[PET-OMat-S (machine-learned potential)] hexagonal MoNiP in P-62m, copper incorporated on the nickel sublattice, substitution level 1/9: substitution energy = 1.07 eV
[r²SCAN] rhombohedral ordered Cd0.5Hg0.5Se0.25Te0.75 in R3m, antimony incorporated on the mercury sublattice (next to 4 Te), substitution level 1/8: substitution energy = 1.45 eV